Task: estimate the DFT (PBEsol) result for the Fe-Co-Pd-Mn compound Fe<sub>4</sub>CoPdMn<sub>2</sub> (I4/mmm) (remark: doubtful).
Answer: formation energy per atom 0.05 eV/atom